Simulation summary

With rVV10, we obtain for a neutral H vacancy (site 1 of 3) in LiH3NI (space group P21) (24-atom cell, from the pure elements) an E_form of 2.50 eV.